## orthorhombic perovskite CaZrO$_3$, $\mathrm{Li_{Ca}}$
DD-RSH-CAM results
(0/+) thermodynamic transition level above the valence band edge: 1.83 eV
(0/+) thermodynamic transition level below the conduction band edge: 5.19 eV
(−/0) thermodynamic transition level above the valence band edge: 1.87 eV
(−/0) thermodynamic transition level below the conduction band edge: 5.15 eV